First-principles data

At the r²SCAN+rVV10 level, an unsupported 6-cation-layer (100) slab cleaved from ferroelectric o-HfO2 (Pca21) (polar axis ∥ c, uncapped, 1×2 cell, Hf-site Be doping in the first subsurface cation plane, 1 Be and 1 O vacancy per 51 Å²) (remark: this method missed its lab check; the doped film is only metastable with the dopants in the middle; includes a rearrangement of a face with the dopants in the middle) shows a ΔE_seg(Be) relative to the middle of the film, < 0 if favorable of -0.699 eV per Be.